alpha-quartz silica, (0001) slab, 9.1 Å slab by HSE06@PBE → ionization potential 9.76 eV; vs experimental value: SiO2 (amorphous): ionisation energy = 9.4 eV
HfTaNbC3 (P3m1), (11-20) surface, 9.5 Å film by GGA-PBE → vacuum work function 3.42 eV
FeTeS (Pmn21) by MS2 → computed lowest direct bandgap 0.763 eV
Co3 Fe3 Ge4 Li1 (No. 160) by GGA-PBE → electronic density of states near the Fermi level (within about 0.4 eV) 0.846 states/eV per atom, spin polarization around the Fermi energy -36.64 %, maximum atom-resolved spin moment 1.896 μ_B